Simulation summary

## VN in P-6m2, No. 187, palladium diffusion by exchange with a vacancy, on V's site, paired with a vacancy of V, rich limits set by the pure elements or spontaneous vacancies, ignoring other compounds
RPBE on r²SCAN geometries results
remark: the same calculation in r2SCAN missed its lab check; a structure wasn't relaxed in its final electronic state; diffusion in real samples may be far faster
activation energy of diffusion with equilibrium vacancies, V-rich: 6.17 eV
activation energy of diffusion with equilibrium vacancies, N-rich: 4.23 eV

## ordered Hf0.5Zr0.5O2 in Pc, No. 7, oxygen-site carbon neighboring hafnium-site tungsten, polar orthorhombic phase, Hf and Zr in alternate (001) planes, charge -1, spin 1/2, on the O site with 1 Hf and 2 Zr at a mean 2.11 Å, about C1 symmetry, nucleus: Zr with 7 O at 2.04 to 2.24 Å, 3.41 Å from the atom with the most spin
DD-PBE0 on HSE06 geometries results
remark: hardly checked against measurements for such a metal; the isotropic part lacks core polarization
Zr-91 spin-dipolar hyperfine constant A_dip (A∥ = A_iso + 2A_dip): 0.61 MHz

## interstitial H near the interface of amorphous La2O3 on amorphous HfO2, 2.6 Å into the amorphous HfO2 from interface 1, bonded to 1 O at charge +1, bonded to 1 Hf + 2 La at charge -1
r2SCAN results
remark: one site in one model; a metastable level in HSE06; the H stays a proton, with its electrons on the stack's own atoms; a charge may be bound only by the small cell; its depth differs with its charge; the same calculation in HSE06 missed its lab check
ε(0/-1) − E_VBM, a-La2O3: 0.76 eV

## Ir in Fm-3m, No. 225, (111) cleavage through a layer of interstitial H, 31.27 H per nm² or 2 per primitive cell of the plane, neutral cell, cut between atomic planes 2.22 Å apart
r2SCAN results
remark: not checked against measurements; the guests by themselves already part the crystal
relaxed W_sep (total for the two surfaces): -0.513 J/m²

## YF3(010) with one added YF3 unit, reaction Y* + 3 F* + Hacac(g) → YF2(acac)(g) + HF(g) at the added Y atom (originally bonded to 6 F), 1.66 nm² cell
RPBE//r²SCAN+rVV10 results
remark: r2SCAN+rVV10 missed its lab check on which materials etch
net reaction energy per atom removed: 1.30 eV

## unsupported (-111) nanosheet comprising 6 cationic layers of m-Hf0.5Zr0.5O2 (P21/c), Hf and Zr in alternate planes, bare, doped with 2 Sm for Hf and 1 O vacancy per 44 Å² cell, dopants in the second cation layer
one-shot HSE06 on r²SCAN+rVV10 orbitals and geometries results
remark: the same calculation in r2SCAN+rVV10 missed its lab check; includes a move of the O vacancy to the surface
E_seg, energy with the dopants at the segregated site minus that with them at the film center: -0.492 eV per Sm

## V-doped 2H-WS2 (P63/mmc) with 3.12% of W sites substituted (5.7×10²⁰ cm⁻³), bulk layered crystal, periodic array of neutral dopants, at the undoped r2SCAN+rVV10 lattice, no spin-orbit coupling
r²SCAN on r²SCAN+rVV10 geometries results
remark: the same calculation in HSE06 missed its lab check
computed change in Eg on adding as many holes to the undoped host in jellium: 0.007 eV
hole optical effective mass (undoped host, same hole concentration, jellium background): 0.767 mₑ
unscreened plasmon energy of the undoped host at matched hole density in a homogeneous neutralizing background: 1.02 eV

## SiCl2F2* on Co/Si-terminated CoSi2(110)
rev-vdW-DF2 results
ΔE_ZPE,ads: 0.02 eV
net atoms-in-molecules (AIM) charge of the adsorbate: -0.04 e
Δφ on adsorption at 1.21 nm² per adsorbate: -0.09 eV
highest adsorbate normal-mode frequency (harmonic approximation): 946 1/cm

## SiH3Cl* → SiH3* + Cl* on Si-terminated PtSi(011) (b < a < c) with 5.1 F nm⁻² preadsorbed, 1.58 nm² cell
harmonic transition-state theory on RPBE//rev-vdW-DF2 results
remark: the reactant is unbound in this method, so this means little
log10 of the forward rate constant in s⁻¹ at 200 °C: -8.9
log10 of the forward rate constant in s⁻¹ at 300 °C: -5.4
log10 of the forward rate constant in s⁻¹ at 400 °C: -2.9

## 4H-SiC, silicon-site germanium neighboring carbon-site oxygen, 4H polytype, charge +1, spin 1/2, on the hexagonal site of C and the quasi-cubic site of Si, about Cs symmetry, nucleus: Si with 4 C at 1.86 to 1.89 Å, 2.96 Å from the atom with the most spin
r²SCAN on HSE06 geometries results
local spin population from Voronoi analysis: 0.023 electrons

## bare β-Si3N4(10-10), recoil ejection of Si from the surface, kick along the outward normal to the Si atom, which has 3 Si-N bonds to the surface and lies 0.08 Å below the highest atom, 1.32 nm² cell at 0 K
r²SCAN molecular dynamics results
remark: not checked against measurements; from the kinematics of one elastic head-on hit from behind, so not a sputtering threshold
minimum incident He ion energy to reach the recoil threshold: 32.1 eV
minimum incident Ne ion energy to reach the recoil threshold: 14.4 eV
minimum incident Ar ion energy to reach the recoil threshold: 14.5 eV
minimum incident Kr ion energy to reach the recoil threshold: 18.6 eV
minimum incident Xe ion energy to reach the recoil threshold: 24.2 eV
threshold incident electron energy Eth for knock-on ejection: 156 keV

## amorphous InGaZnO_x (In/Ga/Zn molar ratio 3/1/2), Zn atom (bonded to 5 O; 3.29 Å from the defect) at interstitial H (charge -1; as a hydroxyl; nearest metals In at 2.5 Å, In at 2.6 Å, Zn at 2.6 Å, Zn at 2.7 Å and Zn at 2.7 Å)
HSE06 on r²SCAN geometries results
remark: such values missed their lab check; a learned potential made the glass; metals trap two of the electrons, and in HSE06 such forms are almost never as stable as charge +1; includes a lasting rearrangement of the glass
nuclear quadrupole coupling constant C_Q of ⁶⁷Zn: 24.1 MHz